Simulation summary

| Formula | Symmetry | Theory | Bulk modulus B_0 [GPa] |
|---|---|---|---|
| YGeBi | Cmcm | SevenNet-0 (machine-learned potential) | 50 |
| RbAg2AuSe2 | C2/m, #12 | HSE06 | 10 |
| ScAuGa | Pnma, #62 | PET-MAD-S 1.6 (machine-learned potential) | 99 |
| AlGa4P2As3 | Cm, #8 | PET-OMAD-S+D3(BJ) (machine-learned potential) | 76 |
| Mg2AgAuO4 | Cmmm, #65 | GGA-PBEsol | 141 |
| Nb2Rh | I4/mcm, #140 | PET-MAD-S 1.6 (machine-learned potential) | 193 |
| LaAu2ZnGa | I-4m2, #119 | GGA-PBEsol | 102 |
| Mo2Co3Si4 | Imm2, #44 | SevenNet-l3i5 (machine-learned potential) | 169 |
| CuMnTe2 | P-4m2, #115 | GGA-PBEsol | 56 |
| Cs2K2ZnBiSb | R3m, #160 | r²SCAN | 11 |
| Ni6BSn2 | Fm-3m, #225 | GGA-PBEsol | 189 |
| Ba3Sr3Ge2O2 | R-3m | MACE-MPA-0 (machine-learned potential) | 45 |